Compound & Case & Method & Remark & Result \\
\hline
C_S in freestanding 1L MoS$_{2}$ (2H phase, biaxial strain ε = +2%) & - & r²SCAN+rVV10 & such values missed their lab check & acceptor ionization energy (0/-1) 1.17 eV; (0/-1) thermodynamic transition level below the conduction band edge 0.13 eV; (0/-1) charge transition level relative to the vacuum level -4.85 eV \\
amorphous Si$_{3}$N$_{4}$ with 4.3×10¹⁴ cm⁻² NH$_{2}$ and 4.3×10¹⁴ cm⁻² NH & reaction [C2H3O2]* + Ru(EtCp)2 → EtCp* + [C2H3O2]Ru(EtCp) (Ru(EtCp)2 = bis(ethylcyclopentadienyl)ruthenium) at a full inhibitor layer of acetic acid (bound by AcOH + NH2* → C2H3O2* + NH3; 4.3 per nm²), less one molecule per cell,, A = 1.16 nm², P = 10 Pa & transition-state theory on optB88-vdW//r²SCAN+rVV10 & not checked against measurements; from a constrained structure, not a true saddle; its edge-sharing tetrahedra may be unusually reactive; one patch of a glass that a learned potential made; the slab has a lower form; with estimated vibrations & log k (base 10, k in s⁻¹) for the surface reaction from the adsorbed state at 250 °C -35.7 \\
wet-etch step in which HCl in water breaks the Ta-O bond of the Ta$_{2}$O$_{5}$ cluster model TaO(OH)$_{2}$-OTaO(OH)$_{2}$ & 3 more waters included explicitly, 1 mol dm⁻³ etchant with its components already associated, metal first takes up the new ligand & ωB97M-V/SMD//B3LYP-D4 & this method missed its lab check; rough, as its top isn't a saddle; the metal has fewer neighbors than in many solids, so may react far more easily than its film; the metal may hold too few waters; ωB97M-V's barriers on metals are below measured ones; forms with a further bridge, which can be much lower, were left out & Gibbs free energy barrier at 25 °C (largest rise from the reactants or any preceding minimum) 36.5 kJ mol⁻¹; log10 of the pseudo-first-order Eyring rate constant per bond in s⁻¹ at 25 °C and 1 mol/L preassociated etchant 6.4 \\
CHCHCCCHCH dissociation into CHCHCCCH and CH on the Si-terminated (011) surface of IrSi (lattice axes b < a < c) & - & harmonic transition-state theory on rev-vdW-DF2 & this method missed its lab check on barriers & decadic logarithm of the forward rate coefficient in s⁻¹ at 200 °C -6.6; decadic logarithm of the forward rate coefficient in s⁻¹ at 300 °C -3.2; decadic logarithm of the forward rate coefficient in s⁻¹ at 400 °C -0.7; 300 °C reverse rate constant per site at unit coverages, log10(k/s⁻¹) 6.7 \\